First-principles data

We ran DFT (PBEsol) on Lu5Sc3C6 (space group P1) and found that its hole eff. mass (directional harmonic avg.) is 0.123 m_0, its Voigt–Reuss–Hill shear modulus is 55.21 GPa, its modulus of elasticity (Hill average) is 141.7 GPa, its highest phonon frequency at q = 0 for the cell used in the calculation is 575.5 cm⁻¹, its energy of mixing ΔE$_{mix}$ (reference states: Sc$_4$C$_3$ and Lu$_4$C$_3$, both in space group I$\bar{4}$3d) is 11.34 meV/atom and its Poisson's ratio (Voigt–Reuss–Hill average) is 0.284.

We ran r2SCAN meta-GGA on Zn$_2$GeSi$_2$O$_8$ (space group C2/m) (remark: doubtful) and found that its hole eff. mass (directional harmonic avg.) is 2.543 m_0.

We ran r2SCAN+D3(BJ) on a two-dimensional structure of V$_2$O$_5$ (vanadium pentoxide) (space group P2$_1$/c) (2-layer slab) (remark: doubtful) and found that its hole eff. mass (directional harmonic avg.) is 6.315 m_0.

When CsK2Li3Se3O12 (space group Imm2) is calculated with DFT (PBEsol) (remark: doubtful: the cell's symmetry or starting geometry may have kept it from a lower structure), the hole eff. mass (directional harmonic avg.) is 2.311 m_0.

We ran r2SCAN meta-GGA on InK$_3$Br$_4$ (space group I4/mmm) and found that its hole eff. mass (directional harmonic avg.) is 0.428 m_0.

When Hg$_2$Sn$_4$SeS$_2$Te$_3$ (space group Pm) is calculated with DFT (PBEsol) (remark: doubtful: the gap is so narrow that the bands may be inverted), the hole eff. mass (directional harmonic avg.) is 0.309 m_0.

When NbK$_3$O$_2$S$_2$ (space group Fmm2) is calculated with MS-PBEl, the hole eff. mass (directional harmonic avg.) is 2.347 m_0.

We ran rSCAN on a two-dimensional structure of SiSe$_2$ (silicon diselenide) (space group P$\bar{4}$m2) (2-layer slab) and found that its hole eff. mass (directional harmonic avg.) is 0.521 m_0.

We ran r2SCAN+D3(BJ)+SOC on HgB$_2$C$_8$N$_8$ (space group P$\bar{3}$m1) (remark: doubtful) and found that its hole eff. mass (directional harmonic avg.) is 5.617 m_0.

When YCuOSe (space group P4/nmm) is calculated with DFT (PBEsol), the hole eff. mass (directional harmonic avg.) is 0.526 m_0.

We ran PBEsol+U on BaSrZrTiO6 (space group F-43m) (remark: doubtful) and found that its hole eff. mass (directional harmonic avg.) is 1.170 m_0.

When AlAsSiS (space group P3m1) is calculated with rVV10, the hole eff. mass (directional harmonic avg.) is 0.418 m_0, the Voigt–Reuss–Hill shear modulus is 20.02 GPa, the modulus of elasticity (Hill average) is 50.46 GPa, the elastic stiffness coefficient c$_{11}$ is 120.1 GPa and the elastic stiffness coefficient c$_{12}$ is 27.99 GPa.

We ran r2SCAN+D4 on LaSbO4 (space group C2/c) (remark: doubtful) and found that its hole eff. mass (directional harmonic avg.) is 1.945 m_0.

We ran r2SCAN+D3(BJ) on MoSSe (space group R3m) and found that its hole eff. mass (directional harmonic avg.) is 0.868 m_0.

When BiMnCsCl$_6$ (space group P312) is calculated with AM05 (remark: doubtful), the hole eff. mass (directional harmonic avg.) is 5.451 m_0.

We ran DFT (PBEsol) on Sn$_2$ScLa$_3$Sr$_2$O$_{12}$ (space group R3) (remark: doubtful) and found that its hole eff. mass (directional harmonic avg.) is 2.957 m_0.